DFT results

Task: estimate the r2SCAN meta-GGA result for AuBaIn₆ (P4/mmm).
Answer: bulk modulus 49 GPa

Q: What does r2SCAN + SOC give for NS₃Y₃ (Pnma)?
A: The valence spin splitting is 0.00 meV, the valence spin splitting coefficient α is 0.00 eV Å, the conduction spin splitting is 0.00 meV and the conduction spin splitting coefficient α is 0.00 eV Å.